Calculated properties

thermal ALD cycle MoCl₄ / purge / CH₃CH₂OH / purge for Mo on Mo(110), doses: 10 Pa for 2 s then 100 Pa for 10 s, with 5 s purges by a mean-field microkinetic model on r2SCAN+rVV10//rev-vdW-DF2 (worse than guessing on published processes) (remark: this model missed its lab check; no growth of Mo, with solid MoCl2 favoured; that may be false, as this functional puts deposition too far uphill) -> net number of Mo atoms deposited per unit area per cycle at 400 °C 0.00 atoms/nm²